We ran HSE06 on monoclinic K₈Bi₃Ta₅O₂₄ (C2/m) and found that its volume is 15.3 Å³ per atom.